{"formula": "stannite SnHgCu2Se4", "expt.": "band gap 0.17 eV (tetragonal), density 6.45 g/cm³ (tetragonal)", "xc": "HSE06", "theoretical direct band gap [eV]": 0.35, "D_calc [g/cc]": 6.35}